Calculated properties

Q: What does r²SCAN on r²SCAN+rVV10 geometries give for a C atom (in C5HF6O2; bonded to O and 2 C; one of 2 alike) of reacted hexafluoroacetylacetone (enol) (split into C5HF6O2 (on Zn) and H (on O)) on hydroxylated wurtzite ZnO(10-10) with 3.0 terminal OH, 3.0 bridging OH and 3.0 H2O per nm² (0.75 nm⁻² coverage) (remark: other products may be lower)?
A: The Bader charge of C (ground state) is 0.87 e.

Q: What does r²SCAN on r²SCAN+rVV10 geometries give for a C atom (bonded to H, C and 2 Co) of intact adsorbed dicobalt hexacarbonyl tert-butylacetylene on bare monoclinic ZrO2(-111) (coverage 0.75 per nm²) (remark: at best metastable, as a reacted form is lower; less sure, as electrons probably drifted into a level that the hole pulls down)?
A: The Bader charge of C (with the core hole, counting its charge) is -1.24 e and the adsorbate's gain of Bader electrons with the core hole (which overstates the charge transfer) is 0.16.

Task: estimate the r²SCAN on r²SCAN+rVV10 geometries result for a C atom (bonded to 3 C, and to O of the surface) of intact adsorbed (1,3-cyclohexadiene)(methylcyclopentadienyl)iridium on Ir(111), with a quarter layer of O in fcc hollows (2×2) (coverage 0.98 per nm²) (remark: partly dissociated, with a bond stretched by over 18%; a bond of the surface opens).
Answer: Bader charge of C (ground state) 0.49 e, Bader charge of C (with the core hole, counting its charge) -0.57 e and adsorbate's gain of Bader electrons with the core hole (which overstates the charge transfer) 1.11

Q: What does r²SCAN on r²SCAN+rVV10 geometries give for a C atom (in C2H3O2; bonded to 2 O and C) of reacted acetic acid (split into C2H3O2 (on Si) and H (on N)) on bare β-Si3N4(10-10) (coverage 0.76 per nm²) (remark: other products may be lower)?
A: The Bader charge of C (ground state) is 1.57 e.

Task: estimate the r²SCAN on r²SCAN+rVV10 geometries result for a C atom (in C2H6In; bonded to 3 H and In; one of 2 alike) of the adsorbed product of the step O-H* + InMe3 → O-InMe2* + CH4 on hydroxylated hexagonal La2O3(0001) (10.0 OH/nm²) (0.83 nm⁻² coverage) (remark: one of several forms of this termination; the surface is metastable, as it has a lower form; the product may have lower forms; a little less sure, as it converged slowly).
Answer: Bader charge of C (with the core hole, counting its charge) -1.20 e and adsorbate's gain of Bader electrons with the core hole (which overstates the charge transfer) 0.17

Task: estimate the r²SCAN on r²SCAN+rVV10 geometries result for a C atom (in C6H18SbSi2Sn; bonded to 3 H and Si; one of 6 alike) of the adsorbed product of the step O-SnCl* + Sb(SiMe3)3 → O-Sn(Sb(SiMe3)2)* + SiMe3Cl (earlier: SnCl2 binds at O-H and loses Cl as HCl) on SiO2(101) (α-cristobalite, single SiOH: 4.9 nm⁻²) (0.61 nm⁻² coverage) (remark: the product may have lower forms; less sure, as electrons probably drifted into a level that the hole pulls down).
Answer: Bader charge of C (with the core hole, counting its charge) -1.40 e and adsorbate's gain of Bader electrons with the core hole (which overstates the charge transfer) 0.09

Q: What does r²SCAN on r²SCAN+rVV10 geometries give for a C atom (in C5H5Mg; bonded to H, 2 C and Mg; one of 5 alike) of reacted MgCp2 (split into C5H5Mg (on Pd) and C5H5 (on Pd)) on bare Pd(111) surface (0.95 nm⁻² coverage) (remark: other products may be lower; a charge-transfer final state, so the main line may lie higher)?
A: The Bader charge of C (with the core hole, counting its charge) is -1.28 e and the adsorbate's gain of Bader electrons with the core hole (which overstates the charge transfer) is 0.51.

Q: What does r²SCAN on r²SCAN+rVV10 geometries give for a C atom (in C5H5Co; bonded to H, 2 C and Co; one of 5 alike) of the adsorbed product of the step O-H* + CoCp2 → O-Co(C5H5)* + CpH on hydroxylated (0001) surface of α-Al2O3 with a bridging OH density of 15.3 nm⁻² (0.73 nm⁻² coverage) (remark: the program warned about the relaxation's electronic state; the product may have lower forms)?
A: The Bader charge of C (ground state) is -0.14 e, the Bader charge of C (with the core hole, counting its charge) is -1.24 e, the adsorbate's gain of Bader electrons with the core hole (which overstates the charge transfer) is 0.18 and the range of the initial-state C 1s shifts over the like atoms (highest less lowest) is 0.07 eV.

Q: What does r²SCAN on r²SCAN+rVV10 geometries give for a C atom (in C7H11NZr; bonded to 3 H and N; one of 2 alike) of the adsorbed product of the step O-H* + O-Zr(C5H5)(NMe2)2* → (O)2Zr(C5H5)(NMe2)* + HNMe2 (earlier: ZrCp(NMe2)3 binds at O-H and loses NMe2 as HNMe2) on hydroxyl-covered monoclinic HfO2(-111) with OH densities of 2.3 nm⁻² (terminal) and 2.3 nm⁻² (bridging) (0.76 nm⁻² coverage) (remark: the product may have lower forms)?
A: The Bader charge of C (ground state) is 0.30 e, the Bader charge of C (with the core hole, counting its charge) is -0.79 e, the adsorbate's gain of Bader electrons with the core hole (which overstates the charge transfer) is 0.16 and the range of the initial-state C 1s shifts over the like atoms (highest less lowest) is 0.24 eV.

Task: estimate the r²SCAN on r²SCAN+rVV10 geometries result for a C atom (in C5MoO5; bonded to O and Mo; one of 5 alike) of reacted Mo(CO)6 (split into C5MoO5 (on Ge and Si) and CO (on Si)) on bare Si0.5Ge0.5(100), with buckled dimers (p(2×2)) (coverage 0.82 per nm²) (remark: one random arrangement of the alloy; other products may be lower; less sure, as electrons probably drifted into a level that the hole pulls down).
Answer: Bader charge of C (with the core hole, counting its charge) 0.31 e and adsorbate's gain of Bader electrons with the core hole (which overstates the charge transfer) 0.46

Task: estimate the r²SCAN on r²SCAN+rVV10 geometries result for a C atom (in C2HCoO2; bonded to O and Co; one of 2 alike) of the adsorbed product of the step Si-H* + CoCp(CO)2 → Si-Co(CO)2* + CpH on H–Si(100)(2×1) with one Si–H bond per dimer atom (0.85 nm⁻² coverage) (remark: the product may have lower forms).
Answer: Bader charge of C (ground state) 0.94 e and range of the initial-state C 1s shifts over the like atoms (highest less lowest) 0.09 eV

Q: What does r²SCAN on r²SCAN+rVV10 geometries give for a C atom (bonded to N and 3 C) of intact adsorbed tBuNHNH2 on bare Cu(111) surface (1.14 nm⁻² coverage) (remark: the hole is probably overscreened in this small cell)?
A: The Bader charge of C (with the core hole, counting its charge) is -0.73 e and the adsorbate's gain of Bader electrons with the core hole (which overstates the charge transfer) is 0.41.

Q: What does r²SCAN on r²SCAN+rVV10 geometries give for a C atom (in C7H13N2Ti; bonded to H, 2 C and Ti; one of 5 alike) of the adsorbed product of the step N-Ti(C5H5)(NMe2)2* + NH3 → N-Ti(C5H5)(NH2)(NMe2)* + HNMe2 (earlier: TiCp(NMe2)3 binds at N-H and loses NMe2 as HNMe2) on (111)-oriented TiN with one NH on every N site of the next growth layer (1.08 nm⁻² coverage) (remark: an idealized termination; the product may have lower forms; the hole is probably overscreened in this small cell; a charge-transfer final state, so the main line may lie higher)?
A: The Bader charge of C (with the core hole, counting its charge) is -1.27 e and the adsorbate's gain of Bader electrons with the core hole (which overstates the charge transfer) is 0.74.

Task: estimate the DFT (r2SCAN) result for interstitial C next to interstitial F in 4H-SiC (P63mc) (4H polytype, charge -3).
Answer: Bader charge of C (one atom 3.6 Å from the defect's centre) -2.71 e, Bader charge of C (one atom 3.7 Å from the defect's centre) -2.74 e and Bader charge of C (one atom 4.1 Å from the defect's centre) -2.74 e

Task: estimate the r²SCAN on r²SCAN+rVV10 geometries result for a C atom (bonded to 2 H, O and C; one of 4 alike) of intact adsorbed Hf(OEt)4 on bare Ru(0001) (coverage 0.63 per nm²).
Answer: Bader charge of C (ground state) 0.47 e, Bader charge of C (with the core hole, counting its charge) -0.56 e, adsorbate's gain of Bader electrons with the core hole (which overstates the charge transfer) 0.48 and range of the initial-state C 1s shifts over the like atoms (highest less lowest) 0.43 eV

Q: What does r²SCAN on r²SCAN+rVV10 geometries give for a C atom (in CH3; bonded to 3 H, and to Si of the surface) of reacted Pt(MeCp)Me3 (split into C2H6Pt (on Ni and Si), C6H7 (on Ni and Si) and CH3 (on Si)) on clean NiSi(010) (Pnma setting, b the shortest axis) (0.89 nm⁻² coverage) (remark: the thin slab distorts; the surface is metastable, as it has a lower form; other products may be lower)?
A: The Bader charge of C (ground state) is -0.74 e, the Bader charge of C (with the core hole, counting its charge) is -1.39 e and the adsorbate's gain of Bader electrons with the core hole (which overstates the charge transfer) is 0.60.

Q: What does r²SCAN on r²SCAN+rVV10 geometries give for a C atom (in C5H2F5O2; bonded to 3 F and C) of reacted hexafluoroacetylacetone (enol) (split into C5H2F5O2 (on Al and N) and F (on Al)) on clean AlN(10-10) (1.08 nm⁻² coverage) (remark: other products may be lower; less sure, as electrons probably drifted into a level that the hole pulls down)?
A: The Bader charge of C (with the core hole, counting its charge) is 0.84 e and the adsorbate's gain of Bader electrons with the core hole (which overstates the charge transfer) is 0.44.

Q: What does r²SCAN on r²SCAN+rVV10 geometries give for a C atom (bonded to 3 H and C; one of 6 alike) of intact adsorbed W(NtBu)2(NMe2)2 on clean MgO(100) (0.57 nm⁻² coverage)?
A: The Bader charge of C (ground state) is 0.07 e, the Bader charge of C (with the core hole, counting its charge) is -1.13 e, the adsorbate's gain of Bader electrons with the core hole (which overstates the charge transfer) is 0.12 and the range of the initial-state C 1s shifts over the like atoms (highest less lowest) is 0.19 eV.